Computed values

According to LDA, the AcOBr(101) surface (P4/nmm) (film 11.1 angstroms in thickness) has an ionization energy of 4.59 eV.